Computed values

AsIn2P (P3m1) was studied in DFT (PBEsol), where its GH equals 28.13 GPa, its E_Hill equals 72.93 GPa, its elastic constant C11 equals 101.4 GPa, its elastic constant C12 equals 44.83 GPa, its elastic constant C13 equals 32.12 GPa and its elastic constant C33 equals 116.0 GPa.
AlCu2Ni (P3m1) was studied in MACE-MPA-0 (machine-learned potential), where its GH equals 52.35 GPa, its E_Hill equals 139.1 GPa, its elastic constant C11 equals 189.3 GPa, its elastic constant C12 equals 109.0 GPa, its elastic constant C13 equals 90.97 GPa and its elastic constant C33 equals 264.2 GPa.